Crystal & Case & Functional & d_min(C_molecule–Mo_surface) [Å] & Relative lengthening of the adsorbate's most stretched C-C bond on adsorption [%] & Bader net charge of the adsorbate [e] \\
\hline
bare Mo(110) surface & 1-hexene adsorbed, 1.12 nm² supercell & r²SCAN+rVV10 & 2.18 & 14 & -0.88 \\